Calculated properties

TiCoAl4 in Amm2, (010) surface, 5.9 Å film / r²SCAN / surface energy γ: 1.75 J/m2
Hg$_3$Zn$_2$Te$_5$ in Cm, vanadium-on-Zn substitution, 1 in 6 / r²SCAN+D3(BJ)-ATM (remark: doubtful: the moment doesn't fit the electron count, so bands are partly filled on this k-mesh) / total spin moment m$_s$ of the cell: 2.889 μB / maximum spin magnetic moment on a single atom: 2.568 μB
ZrSn$_4$S$_4$Se$_6$ in P3m1, P-on-Se substitution (site 4 of 6), 1 in 18 / rVV10 / substitutional energy: 1.68 eV
Bi$_2$Te$_3$, neutral Bi-site vacancy (5-fold site) in a sheet, 30-atom cell / r²SCAN / calculated largest spacing between adjacent energy levels near the Fermi level: 0.628 eV / calculated HOMO-LUMO energy gap ΔE$_{HL}$: 0.628 eV
Sc$_2$PtSn in P4/mmm / PBEsol / V/N: 19.8 Å3/atom
Pd$_4$Ag$_3$Ga in I4/mmm / r²SCAN / formation energy per atom: -0.27 eV per atom
TiV2Ru in F-43m / PET-OMAD-S (machine-learned potential) / Hill shear modulus: 51.39 GPa / aggregate Young's modulus Y (VRH): 141.8 GPa / elastic stiffness coefficient c$_{11}$: 309.5 GPa / elastic stiffness coefficient c$_{12}$: 138.2 GPa / elastic stiffness coefficient c$_{44}$: 36.04 GPa / Poisson's ratio (Voigt–Reuss–Hill average): 0.379
Zr2TiAl in Fm-3m / r²SCAN / DOS within ~0.2 eV of E$_F$: 0.730 states/eV per atom / Fermi velocity averaged over the Fermi surface: 3.114 10⁵ m/s / spin polarisation near the Fermi level: -31.32 % / maximum spin magnetic moment on a single atom: 1.780 μB
Ti$_4$Nb$_2$Mo, (001) slab, about 12 Å thick ({11-20} on the underlying hexagonal axes) / HSE06 / DOS within ~0.2 eV of E$_F$: 0.959 states/eV per atom
YZnGa$_2$ in P4/mmm, Lu-on-Y substitution, 1 in 8 / r²SCAN / DOS within ~0.4 eV of E$_F$: 0.313 states/eV per atom
TiRh4Al5 in P4/mmm, neutral Ti vacancy, 40-atom cell, from the pure elements / MACE-MPA-0 (machine-learned potential) / formation energy: 1.98 eV
InSn$_5$ in Cmmm, (010) slab, 14.4 Å film / PBEsol / work function φ: 4.04 eV
BaPtZn$_3$ in Cmc2$_1$, (010) slab, 12.0 Å film / r²SCAN+SOC / calculated VBM–CBM gap: 0.00 eV
Pb$_7$S$_2$Se$_3$Te$_2$ in P$\bar{1}$ / r²SCAN / cell parameter a: 4.396 Å / lattice constant b: 7.640 Å / c: 13.19 Å
NiAg$_2$Zn$_5$ in I4/mmm, (100) slab, 6.0 Å film / r²SCAN / surface energy γ: 1.21 J/m2
Nb3Ir4Zn in P4/mmm, (110) surface, 4.0 Å film / HSE12 / calculated VBM–CBM gap: 0.00 eV
TlCdSb, (010) film, about 10 Å thick, with In for the outermost Tl / HSE06 / E$_{vac}$ − E$_{VBM}$: 4.18 eV
TiMo$_2$AlC$_2$ MAX phase, vanadium-on-Mo substitution, 6.25% V / LDA (remark: doubtful: the average over energy may be far from the value at the Fermi level itself, and can even change the other way) / DOS within ~0.4 eV of E$_F$: 0.449 states/eV per atom
TaWCo$_3$ in Cc / HSE06 (remark: doubtful: it includes the strain energy of another functional's geometry) / formation energy per atom: 0.40 eV per atom
KNaTeBr$_6$ in P312 / r²SCAN / formation energy per atom: -1.19 eV per atom
In$_2$Te$_3$ in P1, freestanding sheet, 1 layer / r²SCAN+D3(BJ) / E$_{vac}$ − E$_{VBM}$: 5.29 eV
Zn$_2$Si$_2$As$_3$Sb in C2 / evGW0@r²SCAN / calculated largest spacing between adjacent energy levels near the Fermi level: 1.201 eV / calculated HOMO-LUMO energy gap ΔE$_{HL}$: 1.201 eV
Pd$_4$Au$_3$ in Immm / MACE-MPA-0 (machine-learned potential) / formation energy per atom: -0.07 eV per atom
HfSbTe in Immm, (100) slab, 9.6 Å film / r²SCAN / work function φ: 4.30 eV